Computed values

Within hybrid DFT (HSE06), Ce_Zn in MgZnO2 [Pmc2_1] (alloy with ordered site occupancies) is found to have a distance from the Ce atom to its nearest neighbour, O (charge +2) of 2.10 Å, a displacement of the Ce atom from the lattice site (charge +2) of 0.16 Å, a distance from the Ce atom to its nearest neighbour, O (charge +1) of 2.21 Å and a displacement of the Ce atom from the lattice site (charge +1) of 0.09 Å.